Calculated properties

- L21 MnCo₂Al, lead replacing manganese, substitution level 1/8: PBEsol density of states N(E) averaged over approximately EF ± 0.4 eV 0.639 states/eV per atom, spin polarization P close to the Fermi level 61.40 %, net magnetic moment of the simulation cell (spin only) 29.05 μB, maximum spin magnetic moment on a single atom 2.761 μB
- Ti₂Pt₉Pd in P4/mmm: SG4 density of states N(E) averaged over approximately EF ± 0.4 eV 0.766 states/eV per atom
- Ba₂Ti₂Fe₂As₄O in Fmmm: r2SCAN density of states N(E) averaged over approximately EF ± 0.4 eV 0.610 states/eV per atom
- Ti₂Ag in I4/mmm: r2SCAN density of states N(E) averaged over approximately EF ± 0.4 eV 0.727 states/eV per atom
- InAl₂ in P3̄m1, cadmium replacing aluminum, substitution level 1/18: PBEsol density of states N(E) averaged over approximately EF ± 0.4 eV 0.408 states/eV per atom
- CrIr₈ in I4/mmm: r2SCAN density of states N(E) averaged over approximately EF ± 0.4 eV 0.827 states/eV per atom
- Ni2B in I4/mcm: HSE12 density of states N(E) averaged over approximately EF ± 0.4 eV 0.341 states/eV per atom
- Y₆Ni₆AlGa₂ in Immm: BEEF-vdW density of states N(E) averaged over approximately EF ± 0.4 eV 0.787 states/eV per atom
- In₅N₄P in Cm, oxygen replacing nitrogen (site 4 of 4), substitution level 1/12: HSE06 density of states N(E) averaged over approximately EF ± 0.4 eV 0.070 states/eV per atom
- LuNi₂Al₅ in Immm: optPBE-vdW density of states N(E) averaged over approximately EF ± 0.4 eV 0.330 states/eV per atom
- Mg₅Al₉ in R3̄m: LAK density of states N(E) averaged over approximately EF ± 0.4 eV 0.384 states/eV per atom
- RuCu₃Al₈ in Pm3̄m, neutral ruthenium on the aluminum site, periodic cell with 24 atoms: PBEsol density of states N(E) averaged over approximately EF ± 0.4 eV 0.419 states/eV per atom
- In3AlN3P in P3m1, O substituting for N (next to 1 Al), 1 in 12: r2SCAN density of states N(E) averaged over approximately EF ± 0.4 eV 0.098 states/eV per atom
- MgAg3ZnGa in P21/m: HSE06 density of states N(E) averaged over approximately EF ± 0.4 eV 0.241 states/eV per atom
- PtLi₆ in C2/m: PBEsol density of states N(E) averaged over approximately EF ± 0.4 eV 0.371 states/eV per atom
- V₅MoFe₂ in I4/mmm, cobalt replacing iron, dopant: Co, 25%: r2SCAN (remark: doubtful) density of states N(E) averaged over approximately EF ± 0.4 eV 0.761 states/eV per atom, spin polarization P close to the Fermi level 13.53 %, net magnetic moment of the simulation cell (spin only) 2.754 μB, maximum spin magnetic moment on a single atom 2.159 μB
- BaMgAg₂In₂ in C2/m, rubidium replacing barium, substitution level 1/4: LDA density of states N(E) averaged over approximately EF ± 0.4 eV 0.462 states/eV per atom
- BaGa₃Si in I4mm, neutral gallium on the silicon site, periodic cell with 45 atoms: r2SCAN density of states N(E) averaged over approximately EF ± 0.4 eV 0.234 states/eV per atom
- Sr₂Pd₄SnSb₃ in P4̄m2, neutral strontium interstitial, periodic cell with 30 atoms: r2SCAN+SOC density of states N(E) averaged over approximately EF ± 0.4 eV 0.429 states/eV per atom
- Sr₂Ir₄InGe₃ in C222, silicon replacing germanium (4-fold site), substitution level 1/9: r2SCAN+D3(BJ)-ATM+SOC density of states N(E) averaged over approximately EF ± 0.4 eV 0.417 states/eV per atom
- Ta₆AlGe in Pm3̄, neutral carbon interstitial, periodic cell with 32 atoms: rev-vdW-DF2 density of states N(E) averaged over approximately EF ± 0.4 eV 0.910 states/eV per atom
- titanium disilicide in P3₂12: HSE03+SOC density of states N(E) averaged over approximately EF ± 0.4 eV 0.335 states/eV per atom
- SnPtS2Te2 in Imm2, Bi substituting for Te (next to 2 Pt and 1 Sn), 1 in 8: r2SCAN density of states N(E) averaged over approximately EF ± 0.4 eV 0.231 states/eV per atom
- Hf₂Cu₂SnSiAs₂ in P4̄m2: PBEsol density of states N(E) averaged over approximately EF ± 0.4 eV 0.202 states/eV per atom